{"compound": "TiScY₂O₆", "space_group": "R-3, No. 148", "method": "PBEsol", "atomic volume [Å^3/atom]": 12.1}
{"compound": "ordered FeSi₄As₁.₅P₂.₅", "space_group": "P1, No. 1", "system": "P1 ordering, 42% unlike pairs", "method": "HSE06", "atomic volume [Å^3/atom]": 16.5}